First-principles data

Formula	Symmetry	Case	Functional	Remark	Formation energy [eV]
Zr2O	P-31m, #162	v_Zr[0] center, 27-atom supercell, Zr-rich conditions	HSE	doubtful: it includes the strain energy of another functional's geometry	3.50
CsKCd2P2	P-3m1, #164	v_Cs[0] center, 24-atom cell, chemical potentials of the pure elements	GGA-PBEsol	doubtful	1.86
Zr8Ga4CN3	P-3m1, #164	v_Ga[0] center (site 2 of 2), 48-atom cell, chemical potentials of the pure elements	HSE	doubtful: it includes the strain energy of another functional's geometry	3.02
Ta2NbVN4	Pmm2, #25	Va_Nb[0] center, 32-atom cell, chemical potentials of the pure elements	HSE	doubtful: it includes the strain energy of another functional's geometry	4.76
Na2AgSbCl6	R3, #146	v_Sb[0] center, 40-atom cell, chemical potentials of the pure elements	r²SCAN	doubtful	3.60
VMoPt4Si6	Pm, #6	neutral vanadium antisite on the Pt site (site 3 of 4), 24-atom cell, chemical potentials of the pure elements	PET-OMat-S (machine-learned potential)	-	1.59
Ca9In4N	P-1, #2	v_In[0] center, 28-atom cell, chemical potentials of the pure elements	PET-OMAD-S (machine-learned potential)	-	1.41
Y6SiTe3S2	C2/m, #12	v_Y[0] center (site 2 of 2), 36-atom cell, chemical potentials of the pure elements	GGA-PBEsol	-	2.50
Hf2TiNbSi8	C222, #21	v_Si[0] center (next to 2 Hf, 9 Si and 3 Ti), 36-atom cell, chemical potentials of the pure elements	HSE	doubtful: it includes the strain energy of another functional's geometry	2.34
Rb2KYF6	P21/c	neutral Xe interstitial, 40-atom cell, from the pure elements	r²SCAN-L	doubtful: it includes the strain energy of another functional's geometry	1.40
CrNi6Sb	P4/mmm, #123	v_Cr[0] center, 32-atom cell, chemical potentials of the pure elements	r²SCAN	doubtful: the cells may be in different spin or electronic states, so their differences needn't come from the stated change	1.67
T2-Ta5B2Si	I4/mcm, #140	Si_B[0] center, 32-atom cell, chemical potentials of the pure elements	PET-MAD-S 1.6 (machine-learned potential)	-	0.60
Mg2CuTeO6	P1, #1	v_O[0] center (site 5 of 6), 30-atom cell, chemical potentials of the pure elements	HSE	doubtful: it includes the strain energy of another functional's geometry	3.43
Ti5Ga2N3	R-3m, #166	v_Ti[0] center (site 2 of 3), 40-atom cell, chemical potentials of the pure elements	GGA-PBEsol	-	3.63
Zr6CoAs2	P31m, #157	B_i[0] center, 27-atom cell, chemical potentials of the pure elements	GGA-PBEsol	-	0.17
KYIn2I6	R3, #146	v_I[0] center (4-fold site), 30-atom cell, chemical potentials of the pure elements	r²SCAN	-	3.14